Within r²SCAN, tetragonal Ti5Co4Pt (P4/mmm, no. 123) is found to have a volume of 13.8 Å³/atom.
cubic Ba2Sr6Au (Fm-3m, no. 225) was studied in r²SCAN, where its volume equals 54.4 Å³/atom.
tetragonal Hf4Ru3Ir (I4/mmm, no. 139) was studied in r²SCAN, where its volume equals 17.0 Å³/atom.
monoclinic FePt2 (C2/m, no. 12) was studied in r²SCAN, where its volume equals 14.5 Å³/atom.